First-principles data

LAK with a full core hole on r2SCAN geometries predicts that an O atom (neighbours Ga at 1.84 Å (which has 4 O), Ga at 1.84 Å (4 O), Zn at 1.93 Å (4 O)) in amorphous InGaZnO4 of low density (5.53 g/cm³) (defect-free, quenched sample 3, 1 eV broadening, energy scale calibrated to ZnO's measured peak) (remark: not checked against measurements; a learned potential made the glass) has an O K-edge XAS peak cross-section (1st of 4 peaks) of 1.08 Mb, a maximum cross-section σ_max of O K-edge absorption peak 2 of 4 of 0.76 Mb, an O K-edge absorption cross section at the 3rd of 4 peaks of 0.52 Mb and a peak absorption cross section σ_peak at the oxygen K edge (4th peak out of 4) of 0.43 Mb.